DFT results

Crystal	Symmetry	Method	Unit-cell parameter a [Å]	Lattice constant b [Å]	Lattice constant c [Å]
orthorhombic Ba$_8$Sn$_4$S$_{15}$	No. 29	PBE0	28.876	8.630	25.511